Computed values

In2O3: In2O3 with 1 N and 2 Sn added, and 2 In removed, in charge state +1, structure a585bc
functional: our DFT code (PBEsol)
E − E_initial: 1.01 eV

F–Si(O)–NH–Si–CH₃ dimers (ε = +1%)
functional: r2SCAN ΔSCF with a full core hole
oxygen 1s binding-energy shift ΔE_B: -0.93 eV
Si 2p core-level shift of the left atom: 2.12 eV
Si 2p binding energy shift of the right atom: 0.86 eV

Pb₂TlSe₆ (I4/mcm)
functional: r2SCAN+rVV10
volume per atom: 27.4 Å3/atom

MoAlGe (Fdd2)
functional: r²SCAN
E_f: -0.26 eV per atom

4H-SiC crystal grown in hydrogen (10^−1 bar, 1550 °C, anion share 1) with Mg incorporated at 10^16.7 cm⁻³
functional: VASP (PBEsol)
remark: hydrogen from H2 or its compound with the anion, whichever gives it the lower chemical potential; in holes, at the solubility limit
log10 of the doping limit per cubic centimeter: 14.98

K2SbF5 (Cmcm)
functional: GW (G0W0@r2SCAN)
calculated bandgap energy: 8.26 eV

Li2CaSiSe4 (I-42m)
functional: r²SCAN
E_f: -1.33 eV per atom

BaOHBr (Pnma)
functional: r2SCAN+rVV10
volume per atom: 21.2 Å3/atom

sulfur-bridged dimer H-Si(O)(O)-S-Si-OH strained by −1%
functional: VASP (PBE, half hole)
oxygen 1s binding-energy shift ΔE_B: 0.27 eV
Si 2p binding energy shift of the right atom: 1.49 eV

zirconium in a silica zeolite of STF topology with 2 germanium atoms
functional: our DFT code (rVV10)
magnitude of the H₂O adsorption energy: 78.7 kJ mol⁻¹
density (calc.): 1.92 g/cm³
maximum free sphere diameter D_f: 4.6 Å

TiN gate on 1.8 nm of HfO₂ over 0.75 nm of interfacial SiO₂
functional: our DFT code (LDA)
gate threshold voltage: -0.403 V
channel charge density: 17.4 10¹²/cm²
EWF: 3.80 eV
interfacial separation energy: 3.40 J/m^2

SnS–SnSe alloy (10% SnSe) doped with K to 10^18.55 cm⁻³, grown at 400 °C, anion share 1 and a hydrogen partial pressure of 10^−1.5 bar, with a post-growth anneal at 400 °C
functional: our DFT code (r2SCAN)
remark: hydrogen from H2 or its compound with the anion, whichever gives it the lower chemical potential; in holes, at the solubility limit
log10 of the doping limit per cubic centimeter: 19.79

La2Rh2Ga (Immm)
functional: r²SCAN
E_f: -0.82 eV per atom

NiLaC₂ (Amm2), (111) surface
functional: RPBE
remark: on the Ni side of (111), nearest to C and Ni
DFT-RPBE N₂ dissociation barrier starting from the gas-phase molecule: 1.55 eV
RPBE energy barrier for N₂ dissociation from the molecularly adsorbed state: 2.14 eV
transition-state energy E_TS for dissociative adsorption of N₂ with the RPBE functional: 1.55 eV
DFT-RPBE energy of side-by-side N₂ dissociation products: -0.25 eV

MgCaCs₂Cl₆ (Fm-3m)
functional: r2SCAN+rVV10
volumetric mass density: 3.22 g/cm³
E_compound − E_competing phases: -2 meV atom⁻¹
energy of cohesion: 3.87 eV per atom

SiC: 4H-SiC with 3 C added and 1 Si removed, structure 3c0856
functional: r²SCAN
E − E_initial: -3.26 eV

GaScS₃ (P-3m1)
functional: r2SCAN+rVV10
volumetric mass density: 3.23 g/cm³
E_compound − E_competing phases: 38 meV atom⁻¹
energy of cohesion: 4.77 eV per atom

KCsS₂ (P6₃/mmc)
functional: HSE
calculated direct band gap: 2.48 eV

Nb₂KRbN₄ (Pbca)
functional: a learned potential, harmonic, on a structure that the potential relaxed and DFT didn't
frequency of the softest zone-centre optic mode with a machine-learning interatomic potential (negative when imaginary): 43 cm-1
maximum phonon frequency at Γ from a machine-learned interatomic potential (no NAC): 996 cm-1
lowest phonon frequency at cell-doubling wavevectors from a machine-learning potential (negative if imaginary): 28 cm-1
imaginary soft-mode frequency from an ML potential (most negative value, 0 if none): 0 cm-1
average vibrational frequency calculated with a machine-learned force field: 323 cm-1
upper edge divided by lower edge of the lowest-frequency gap in the phonon spectrum computed with a machine-learning force field (1 without a gap): 1.14

IrOsSmP₂ (P4/nmm)
functional: r²SCAN
volumetric mass density: 12.08 g/cm³
E_compound − E_competing phases: 3 meV atom⁻¹
Fermi-level density of states: 0.28 per eV per atom

germanium alloyed with 42% silicon and grown at 900 °C with 10^19.9 gallium atoms per cubic centimeter
functional: VASP (PBEsol with hybrid band edges)
log₁₀ of the hole density in cm⁻³: 19.90
log₁₀ solid solubility (cm⁻³): 20.33
chemical potential excess over saturation: -0.231 eV

7 µm zinc-blende AlGaN₂ layer doped at 1×10¹⁶ cm⁻³
functional: PBE bands corrected to HSE06 with PBE electron-phonon scattering, in an energy-diffusion equation
field at which the electron ionization coefficient α equals 10⁴ cm⁻¹: 3.75 MV/cm

PbHf₃B (Pm-3m)
functional: r2SCAN+rVV10
bulk modulus (K): 130 GPa
shear modulus: 74 GPa
Young's modulus of elasticity: 186 GPa

TlAs₄O₆Br (P6/mmm), (0001) surface
functional: r2SCAN+rVV10
electron affinity E_ea calculated with a semilocal XC functional: 2.89 eV
semilocal IP: 6.49 eV

ZrThO₂Se₂ (P4mm)
functional: optB86b-vdW
total magnetic moment per atom: 0.00 μ_B/atom

Al₅CuNd₃ (P-62m), nonmagnetic calculation
functional: r²SCAN
E_f: -0.47 eV per atom

PaAcO₄ (R-3m)
functional: r²SCAN
volumetric mass density: 9.69 g/cm³
energy of cohesion: 7.49 eV per atom

CH₃I structure
functional: our DFT code (rVV10)
molar lattice energy: 55.2 kJ mol⁻¹
mole volume: 45.3 cm³/mol
density (calc.): 3.13 g/cm³

Bi₂RbF₇ (P-42₁m), nonmagnetic calculation
functional: r²SCAN
E_f: -2.67 eV per atom

Rb2Ti2O5 (C2/m)
functional: r²SCAN
total magnetic moment per atom: 0.00 μ_B/atom

WTi₂ (I4/mmm)
functional: GGA-PBE
volumetric mass density: 9.28 g/cm³
energy of cohesion: 6.28 eV per atom
Fermi-level density of states: 1.78 per eV per atom

Rb2HgF4 (I4/mmm)
functional: rev-vdW-DF2
E_f: -2.26 eV per atom